Computed values

We ran r²SCAN with HSE06 band edges on the α-FeSi2/GaN(000-1) contact (remark: this method failed its lab check) and found that its electron barrier is -0.79 eV and its hole barrier is 3.94 eV. We ran r²SCAN with HSE06 band edges on NbN on diamond(001) (remark: this method failed its lab check) and found that its electron barrier is 4.24 eV and its hole barrier is 1.06 eV. We ran r2SCAN on substitutional Se on the Si site at the C49-TiSi2(021)/Si(110) interface (at a coverage of 1.19 × 10¹⁴ atoms cm⁻²) (remark: another sort of site lies lower; an idealized interface; this method failed its lab check) and found that its electron barrier is 0.18 eV and its hole barrier is 0.60 eV. When the VTe2–monolayer α-In2Se3 (tetrahedral In down) interface is calculated with r²SCAN+rVV10 with HSE06 band edges (remark: this method failed a lab check: a barrier's change between two contacts, against spectra), the electron barrier is 0.865 eV and the hole barrier is 0.673 eV.